Simulation summary

formula & case & theory & remark & Bader atomic charge of Cu [e] & total net charge on the ligands (Bader) [e] & displacement of the Cu atom away from the surface [Å] & minimum Cu-surface bond length [Å] & number of surface atoms still bonded to the Cu atom \\
\hline
(001) CuCl2 & top Cu atom (originally bonded to 4 Cl) carrying 2 CF3COO (the surface has 2 Cl fewer), A = 1.67 nm² per surface cell & r²SCAN+rVV10 & a lower magnetic state may exist & 1.09 & -1.33 & 0.29 & 2.25 & 3 \\